Simulation summary

Formula & Space group & System & Theory & Remark & Result \\
\hline
NaMnSi$_{2}$O$_{6}$ & C2/c & spins alternating (001) planes & LAK & - & calculated band gap 1.36 eV \\
KAlSe$_{2}$ & I4/mcm & -2.4% biaxial strain in the (001) plane & r²SCAN & doubtful & hole mass (harmonic mean over directions) 0.794 m_e \\
Li$_{2}$SnGeTe$_{4}$ & Cm & - & SevenNet-0 (machine-learned potential) & - & volume 30.2 Å³ per atom \\
Dy$_{4}$SiSe$_{3}$ & I4/mmm & - & PET-OMat-S (machine-learned potential) & - & lowest optical phonon at the zone centre (negative if imaginary) 64.40 cm⁻¹ \\
In$_{5}$Bi$_{3}$S$_{3}$ & Pmm2 & - & GGA-PBEsol & - & volume 34.8 Å³ per atom \\
Mn$_{4}$CoPtNi$_{4}$ & P4/m & +3% biaxial strain in the (001) plane & GGA-PBEsol & not the ground state & volume 11.9 Å³ per atom \\
AgCuHgGeTe$_{4}$ & I$\bar{4}$ & +1.6% uniaxial strain along [110] & r²SCAN & - & volume 30.5 Å³ per atom \\
SnSe & - & sheet, +6% biaxial strain in its plane & PBE0@PBE & - & electron affinity 3.29 eV \\
MgAg$_{2}$F$_{8}$ & I422 & - & GGA-PBEsol & - & median energy of the optical transitions 4.246 eV \\
CSe2 & P42/mnm & at 3 GPa & r2SCAN+rVV10 & - & volume 23.8 Å³ per atom \\
C$_{9}$H$_{9}$ClO$_{3}$ & P2$_{1}$ & at 2 GPa & r2SCAN+D3(BJ) & doubtful & mean electron mass 4.44 electron masses \\
LiHfIrGe & F$\bar{4}$3m & - & MACE-MPA-0 (machine-learned potential) & - & bulk modulus 204 GPa \\
W$_{2}$Co$_{2}$Ni$_{3}$ & Cmmm & spins parallel & GGA-PBEsol & - & density of states within about 0.4 eV of the Fermi level 1.117 states/eV per atom; spin polarisation near the Fermi level -17.22 %; largest spin moment on one atom 1.389 μB \\
UPb & Pm$\bar{3}$m & - & GGA-PBEsol & without LO-TO splitting & top optical phonon 104 cm⁻¹ \\
indium antimonide (InSb) & Cmcm & +2% biaxial strain in the (100) plane, other dimensions held & r²SCAN & - & density of states within about 0.4 eV of the Fermi level 0.391 states/eV per atom; energy relative to the unstrained cell 6.550 meV/atom; mean in-plane stress, positive in tension 1.754 GPa \\
UAuSb2 & P4/nmm & +1% biaxial strain in the (001) plane & HSE & - & density of states within about 0.4 eV of the Fermi level 0.462 states/eV per atom \\
PtCu$_{2}$Al$_{3}$ & P4/mmm & - & OFR2 & - & energy of formation -0.45 eV per atom \\
NpAl$_{3}$ & Pm$\bar{3}$m & - & HSE & - & net moment 0.00 μB per atom \\
NaLi$_{2}$MoO$_{4}$ & I$\bar{4}$ & - & HSE & - & reflectance at 589 nm 10.30 %; refractive index at 589 nm 1.945; extinction coefficient at 589 nm 0.000; refractive index at 193 nm 2.623; extinction coefficient at 193 nm 0.653 \\
Ti4ZrSiN2 & P-6m2 & - & BEEF-vdW & - & volume 13.8 Å³ per atom \\
W$_{2}$Sn$_{3}$S$_{2}$Se$_{8}$ & P3m1 & - & r²SCAN & - & calculated band gap 0.00 eV \\
HfZrMo$_{2}$Si$_{2}$ & Pmn2$_{1}$ & - & GGA-PBEsol & - & bulk modulus 196 GPa \\
Pb$_{2}$Zr$_{3}$O$_{8}$ & C2/m & +1% biaxial strain in the (010) plane & HSE & - & longest distance from O to its first shell of neighbours 2.313 Å; strain normal to the (010) plane -0.451 % \\
BaScIrO$_{6}$ & P312 & - & BLYP & - & density of states within about 0.2 eV of the Fermi level 0.605 states/eV per atom; spin polarisation near the Fermi level 81.32 %; largest spin moment on one atom 0.983 μB \\